First-principles data

Cl/Si(100)-(2×1) (two Cl per dimer, one on each atom), one impact of a neutral 5 eV F atom, normal incidence, b = 1.91 Å and 0.14 Å to Si atoms at 1.2 Å and 2.5 Å below the top respectively, Ts = 0 K by PBEsol on r2SCAN geometries (remark: not checked against measurements; one trajectory, not a mean) → lasting energy change of the relaxed slab holding the F and whatever left it, at rest, relative to the untouched slab and the free projectile -3.01 eV
pristine monoclinic HfO2(-111), one impact of a neutral 25 eV N atom, 0 K slab, normal-incidence trajectory whose line lies 0.80 Å from O 1.2 Å under the top and 1.59 Å from Hf 1.2 Å under the top by PBEsol on r2SCAN geometries (remark: not checked against measurements; one trajectory, not a mean) → lasting energy change of the relaxed slab holding the N and whatever left it, at rest, relative to the untouched slab and the free projectile -2.48 eV